{"formula": "WFe2P12", "sg": "Pbcn, orthorhombic", "xc": "DFT-r2SCAN", "V_zz at the W nucleus [×10²¹ V/m²]": -11.3, "W-site field-gradient asymmetry parameter": 0.79, "V_zz at the Fe nucleus [×10²¹ V/m²]": 2.89, "Fe-site field-gradient asymmetry parameter": 0.13}
{"formula": "Pb2TiGeO6", "sg": "P4mm", "xc": "DFT-r2SCAN", "formation energy from the elements [eV/atom]": -2.04}
{"formula": "ThSc3Ru4", "sg": "R-3m, rhombohedral", "xc": "DFT-r2SCAN", "6d orbital population per Th atom (occupied states)": 3.0, "normalized first moment of the occupied Th 6d projected density of states about E_F [eV]": -2.90, "5f orbital population per Th atom (occupied states)": 0.8, "normalized first moment of the occupied Th 5f projected density of states about E_F [eV]": -1.89, "3d orbital population per Sc atom (occupied states)": 1.7, "normalized first moment of the occupied Sc 3d projected density of states about E_F [eV]": -2.08}
{"formula": "Ga7Al2", "sg": "P-31m, trigonal", "xc": "DFT-r2SCAN", "remark": "elastically unstable", "density ρ [g cm⁻³]": 5.79}
{"formula": "C14H18N4O4S2", "sg": "P-1", "xc": "DFT-HSE06", "calculated smallest valence-to-conduction band separation at the same k-point [eV]": 3.28, "calculated E_g^SOC [eV]": 3.21}
{"formula": "TmHI2", "sg": "R3m, rhombohedral", "xc": "r²SCAN+rVV10", "remark": "4f levels left out", "energy above hull (E_hull) [meV atom⁻¹]": 0.0, "density ρ [g cm⁻³]": 6.88, "DFT+SOC formation energy [eV/atom]": -1.339}
{"formula": "Co3Ni", "sg": "Pm-3m, cubic", "xc": "DFT-r2SCAN", "logarithmic derivative of the magnetic moment with respect to volume": 0.54, "bulk modulus [GPa]": 214}
{"formula": "PbHgCl4", "sg": "C2/c", "xc": "DFT-HSE06", "calculated smallest valence-to-conduction band separation at the same k-point [eV]": 4.02, "calculated E_g^SOC [eV]": 3.72, "calculated minimum direct band gap with spin-orbit coupling [eV]": 3.86}
{"formula": "BaGa2Cl8", "sg": "P2/c, monoclinic", "xc": "r²SCAN+rVV10", "chlorine 3p band centre (filled states only, valence band top at zero) [eV]": -1.21}
{"formula": "Au2PdAl", "sg": "P4/mmm, tetragonal", "xc": "DFT-r2SCAN", "absorption cross section per unit volume of a small sphere in water from 400 to 700 nm [μm²/μm³]": 18, "absorption cross section per unit volume of a small sphere in water from 700 to 1350 nm [μm²/μm³]": 6.3}
{"formula": "CuAu5Zn8", "sg": "I-4, tetragonal", "xc": "DFT-r2SCAN", "reflectivity at 450 nm [%]": 76, "reflectivity at 550 nm [%]": 75, "reflectivity at 633 nm [%]": 77, "reflectivity at 650 nm [%]": 78}
{"formula": "SmScGe", "sg": "I4/mmm, tetragonal", "xc": "DFT-r2SCAN", "intraband plasma frequency [eV]": 2.16, "Fermi velocity v_F (rms) [×10⁵ m/s]": 2.91, "product of electrical resistivity ρ and carrier mean free path λ [×10⁻¹⁶ Ω m²]": 33.4, "lowest Drude plasma frequency [eV]": 1.48, "highest plasma frequency ω_p in any direction [eV]": 2.43, "best-axis ρλ [×10⁻¹⁶ Ω m²]": 26.4}